Simulation summary

When the (101) surface of MgTaIr2 (I4/mmm) (ending in half a plane of Mg over Ir) is calculated with r2SCAN meta-GGA, the azimuthally averaged tensile surface stress is 3.0 N/m.

When the (101) surface of YPS4 (I41/acd) (ending in 3 S over Y2S2 and 2 S) is calculated with r2SCAN meta-GGA, the azimuthally averaged tensile surface stress is 0.1 N/m.

We ran r2SCAN+rVV10 on the (001) facet of GaAuCu$_{2}$Te$_{4}$ (I$\bar{4}$2m) (top layer a half-occupied layer of Cu, then 2 Te) and found that its azimuthally averaged tensile surface stress is 0.3 N/m.

When the (001) surface of CdSnSb2 (I-42d) (ending in half a plane of Sb over CdSn) is calculated with r2SCAN+rVV10, the azimuthally averaged tensile surface stress is 0.7 N/m.

We ran r2SCAN meta-GGA on the (110) facet of Ti$_{8}$C$_{2}$N$_{3}$ (C2/m) (top layer 2 Ti, then CN) and found that its azimuthally averaged tensile surface stress is 1.0 N/m.

When the (21$\bar{3}$4) facet of ZrY$_{3}$O$_{6}$ (R$\bar{3}$) (top layer Y, then YO$_{2}$, Y and Zr$_{2}$O$_{8}$) is calculated with r2SCAN meta-GGA, the azimuthally averaged tensile surface stress is 0.9 N/m.

We ran r2SCAN meta-GGA on the (112) facet of GaZnCo$_{2}$ (I4/mmm) (top layer GaZnCo2, then GaZnCo2) and found that its azimuthally averaged tensile surface stress is 2.1 N/m.

We ran r2SCAN meta-GGA on the (0001) facet of Sn$_{3}$Zr$_{5}$P (P6$_{3}$/mcm) (top layer a half-occupied layer of Zr$_{2}$P, then Zr$_{3}$Sn$_{3}$) and found that its azimuthally averaged tensile surface stress is 1.2 N/m.